compound & system & method & remark & result \\
\hline
B-substituted wurtzite AlN (8.33% cation-site substitution) & (0001) film at 0% biaxial strain, one quasi-random Al44B4N48 cell & DFT-LDA & not checked against measurements & lattice constant a 3.046 Å; lattice constant c 4.876 Å \\
wurtzite AlN co-doped with Ca (8.33% of cation sites) and V (4.17% of cation sites) & stress-free, one quasi-random Al42Ca4V2N48 cell & DFT (PBEsol) & not checked against measurements & lattice constant a 3.173 Å; lattice constant c 5.025 Å \\
zinc blende GaN with Ge on 12.5% of the cation sites and compensating vacancies on 4.17% of the cation sites & stress-free, one quasi-random Ga40Ge6N48 cell & r2SCAN+rVV10 & not checked against measurements & lattice constant a 4.480 Å \\
Ca$_3$Sn$_2$O$_7$ (Ruddlesden-Popper) & stress-free, space group Cmc21, the ideal Ruddlesden-Popper cell's axes a ≤ b & r2SCAN+rVV10 & - & lattice constant a 3.978 Å; lattice constant b 3.978 Å; lattice constant c 19.611 Å; volume per formula unit 155.08 Å³ \\
zinc blende AlN with Zn on 12.5% of the cation sites and compensating vacancies on 4.17% of the N sites & stress-free, one quasi-random Al42Zn6N46 cell & r2SCAN meta-GGA & not checked against measurements & lattice constant a 4.412 Å \\
AlN in the NaCl (B1) structure containing 25% zinc and 25% silicon on the metal sites & stress-free, one quasi-random Al24Zn12Si12N48 cell & r2SCAN meta-GGA & not checked against measurements & lattice constant a 4.077 Å \\
wurtzite AlN co-doped with Mg (16.7% of cation sites) and Zr (16.7% of cation sites) & (0001) film at +1% biaxial strain, one quasi-random Al32Mg8Zr8N48 cell & r2SCAN+rVV10 & not checked against measurements & lattice constant a 3.275 Å; lattice constant c 4.984 Å \\
polar orthorhombic (Pca21) Hf0.5Zr0.5O2 with Y on 6.25% of the cation sites, Gd on 6.25% of the cation sites and compensating vacancies on 3.12% of the O sites & stress-free, one quasi-random Hf14Zr14Y2Gd2O62 cell & r2SCAN+rVV10 & not checked against measurements & lattice constant a 5.264 Å; lattice constant b 5.082 Å; lattice constant c 5.131 Å \\
zb-Al$_{0.75}$Sc$_{0.25}$N:Ti with Ti on 12.5% of cation sites and compensating cation vacancies on 4.17% & stress-free, one quasi-random Al28Sc12Ti6N48 cell & DFT (PBEsol) & not checked against measurements & lattice constant a 4.536 Å \\
In-substituted Al$_{0.75}$Sc$_{0.25}$N in the rocksalt structure (In cation-site fraction 4.17%) & stress-free, one quasi-random Al34Sc12In2N48 cell & DFT (PBEsol) & not checked against measurements & lattice constant a 4.201 Å \\
Fe-substituted wurtzite GaN (8.33% cation-site substitution) & stress-free, one quasi-random Ga44Fe4N48 cell & r2SCAN meta-GGA & not checked against measurements & lattice constant a 3.188 Å; lattice constant c 5.188 Å \\
polar Pca2₁ phase of ZrO$_2$ with 3.12 cat.% Ca and compensating vacancies on 1.56% of O sites & (111) film at -1% biaxial strain, one quasi-random Zr31CaO63 cell & r2SCAN+rVV10 & not checked against measurements & lattice constant a 5.250 Å; lattice constant b 5.049 Å; lattice constant c 5.087 Å \\